Calculated properties

* a-SiO₂ with a low mass density, one Kr atom, in the ring of 8 Si and 8 O forming one cell's limiting constriction, whose centre lies 2.72 Å from the nearest atom of the undistorted network, shortest contact 2.95 Å for Kr···O: r2SCAN+rVV10 (remark: not checked against measurements; the glass is a bond-switching model) ETS − E_gas for permeation (TS: highest point of the easiest path through the glass, gas: free-gas reference state) 0.12 eV, diffusion activation energy ED (maximum along the most favourable pathway through the glass, measured from the most stable site) 0.45 eV, zero-point energy (ZPE) correction to the energy barrier for permeation 0.01 eV